Calculated properties

C on O's site next to C on O's site in alpha-quartz SiO2 in P3221 (charge +1, spin 1/2, about C1 symmetry, nucleus: O with 2 Si at 1.57 to 1.64 Å, 2.87 Å from the atom with the most spin) was studied in HSE06 hybrid DFT (remark: this charge is never the stable one), where its ¹⁷O principal hyperfine coupling constant (smallest in magnitude) equals 3.74 MHz, its ¹⁷O principal hyperfine coupling constant (middle by magnitude) equals 3.96 MHz, its ¹⁷O A-tensor eigenvalue of largest magnitude equals -16.6 MHz and its core contribution to the ¹⁷O Fermi contact term equals 5.34 MHz. Within HSE06 hybrid DFT, Si on Al's site next to a vacancy of O in alpha-Al2O3 in R-3c (charge 0, spin 1/2, about C1 symmetry, nucleus: O with 4 Al at 1.83 to 2.02 Å, 4.35 Å from the atom with the most spin) (remark: this charge is never the stable one) is found to have a ¹⁷O principal hyperfine coupling constant (smallest in magnitude) of -77.7 MHz, a ¹⁷O principal hyperfine coupling constant (middle by magnitude) of -78.0 MHz, a ¹⁷O A-tensor eigenvalue of largest magnitude of -101 MHz and a core contribution to the ¹⁷O Fermi contact term of 4.84 MHz.